| compound | system | method | remark | lattice thermal conductivity at 300 K (1e17 defects/cm³) [W/(m K)] | lattice thermal conductivity at 300 K (1e18 defects/cm³) [W/(m K)] | lattice thermal conductivity at 300 K (1e19 defects/cm³) [W/(m K)] | lattice thermal conductivity at 300 K (1e20 defects/cm³) [W/(m K)] | lattice thermal conductivity at 300 K (1e21 defects/cm³) [W/(m K)] |
|---|---|---|---|---|---|---|---|---|
| 3C-carborundum | F<sub>i</sub>, charge state -1, free-carrier scattering neglected | HSE06 (partly with r2SCAN force constants) + T-matrix and Boltzmann transport | the same calculation in r2SCAN missed its lab check on dopants that give free carriers; the defect's scattering is probably a little low; may not be converged in the phonon mesh | 541 | 535 | 491 | 328 | 149 |